Simulation summary

Task: estimate the LAK on r2SCAN geometries result for an O atom (neighbours Ga at 1.90 Å (which has 5 O), Zn at 1.98 Å (5 O), In at 2.10 Å (4 O); H at 2.25 Å; 2.25 Å from the defect) at an O vacancy holding two H (charge +1; as two H on metals; the missing O was bonded to 2 In, 1 Ga and 1 Zn; nearest metals In at 2.1 Å, Zn at 2.2 Å, Ga at 2.3 Å, In at 2.7 Å and Zn at 3.1 Å) in amorphous-phase InGaZnO<sub>4</sub> (remark: a learned potential made the glass; the structure isn't a minimum in HSE06; this form is never the stable one in HSE06).
Answer: integrated s spin density within the atom's PAW sphere 0.005 electrons and l = 1 projected spin population in the atom's PAW augmentation sphere 0.100 electrons